Calculated properties

compound & system & method & remark & result \\
\hline
perovskite LaAlO3 & (111) film at +2% biaxial strain, space group R-3c, pseudocubic axes a ≤ b ≤ c & PBEsol on r2SCAN+rVV10 geometries & not checked against measurements & mean Born effective charge of La along a 4.40 e; mean Born effective charge of La along b 4.40 e; mean Born effective charge of La along c 4.40 e; mean Born effective charge of Al along a 2.94 e; mean Born effective charge of Al along b 2.94 e; mean Born effective charge of Al along c 2.94 e \\
perovskite CaTiO$_{3}$ with 2 Ca replaced by La and 2 Ti by Al in a supercell of 8 formula units & one SQS supercell relaxed to zero stress, P1 symmetry, pseudocubic a ≤ b ≤ c & PBEsol on r2SCAN+rVV10 geometries & not checked against measurements & mean Born effective charge of La along a 3.98 e; mean Born effective charge of La along b 3.98 e; mean Born effective charge of La along c 4.43 e; mean Born effective charge of Ca along a 2.58 e; mean Born effective charge of Ca along b 2.58 e; mean Born effective charge of Ca along c 2.52 e \\
LaLuO$_{3}$ perovskite & pseudomorphic (001) layer, equibiaxial strain -1%, crystal symmetry P21/m, pseudocubic axis convention a ≤ b & PBEsol on r2SCAN+rVV10 geometries & not checked against measurements & mean Born effective charge of La along a 4.29 e; mean Born effective charge of La along b 3.82 e; mean Born effective charge of La along c 4.31 e; mean Born effective charge of Lu along a 3.87 e; mean Born effective charge of Lu along b 3.80 e; mean Born effective charge of Lu along c 3.83 e \\